compound  symmetry  system  method  remark  result
MgZn2O3  Cm  substitutional In impurity at the Zn site (site 1 of 4), dopant: In, 25%  PBEsol  -  lattice parameter along the a axis 12.14 angstrom; unit cell dimension b 3.313 angstrom; c lattice constant 7.795 angstrom; average distance from the dopant site to its 4 nearest neighbors 2.141 angstrom; volume change per atom 7.057 %
LiRh2Si2  P4/mbm  substitutional In impurity at the Si site, site fraction 1/12  r²SCAN+SOC  -  DOS near EF (about ±0.4 eV) 0.238 states/eV per atom
LaCu2Si2 (100) surface  I4/mmm  film thickness 6.2 Å  PBEsol  doubtful: it includes the strain energy of another functional's geometry  γ_surf 1.8 J/m²
Pt2AgZn  Pmmm  neutral Pt vacancy, in-plane biaxial strain of +1%, (100)-oriented ({100} in the tetragonal setting), supercell size 32 atoms  PBEsol  -  DOS near EF (about ±0.4 eV) 0.393 states/eV per atom
Fe3Sn  P6_3/mmc  substitutional Al impurity at the Sn site, site fraction 1/6  PBEsol  -  energy of substitution -0.7 eV
Ba3HfTi2O9  Cmm2  neutral O vacancy (next to 1 Hf and 1 Ti), 30-atom supercell, elemental reference states  optB88-vdW  doubtful: it includes the strain energy of another functional's geometry  formation energy 6.8 eV
Li2PtH4  I4/mmm  -  SevenNet-0 (machine-learned potential)  doubtful: it relaxed to a cell whose proportions differ from the given one's by over 8%  ΔHf -0.4 eV per atom
PbMnI4  R-3m  substitutional Cl impurity at the I site (next to 3 Mn), site fraction 1/16  r²SCAN+rVV10  -  total spin moment ms of the cell 20 Bohr magnetons; largest on-site spin moment 4.569 Bohr magnetons
InGaN2 (11-20) surface  P3m1  film thickness 8.4 Å  PET-MAD-S 1.6 (machine-learned potential)  -  γ_surf 1.4 J/m²
Ag3Bi  Pm-3m  -  TPSS  doubtful  DOS near EF (about ±0.4 eV) 0.314 states/eV per atom
In3Al3SbP5  Cm  -  PBEsol+D3(BJ)  -  theoretical band gap 1.3 eV
Pt2Ni2GeSi3  P4mm  substitutional Sb impurity at the Si site (next to 4 Ge, 5 Ni and 1 Pt), doped at 1 in 12, biaxially strained by -2% in the (001) plane  AM05  -  DOS near EF (about ±0.4 eV) 0.350 states/eV per atom